Computed values

MoCuAl₂ (space group P4/mmm) ((100) plane strained biaxially by +1.2%) was studied in r2SCAN meta-GGA, where its computed bandgap equals 0.0 eV.

Within HSE06 hybrid DFT, IrRu₃ (space group Pm3̄m) is found to have a computed bandgap of 0.0 eV.

NbCrN (space group P4/nmm) (biaxially strained by +1.6% in the (100) plane, cell otherwise fixed) was studied in SOGGA, where its computed bandgap equals 0.0 eV.

Within r2SCAN meta-GGA, Ta₆CuAu (space group P4/mmm) (at the lattice parameters of Ta₆AgAu) is found to have a computed bandgap of 0.0 eV.